Simulation summary

DD-PBE0 on HSE06 geometries predicts that Cr on Ti's site in rutile TiO2 [P42/mnm] (charge +1, spin 1/2, about C1 symmetry, nucleus: Ti with 6 O at 1.92 to 2.00 Å, 2.96 Å from the atom with the most spin) (remark: hardly checked against measurements for such a metal) has an isotropic ⁴⁷Ti hyperfine coupling a of -7.64 MHz and an axial ⁴⁷Ti hyperfine coupling b (A∥ = a + 2b) of -0.62 MHz.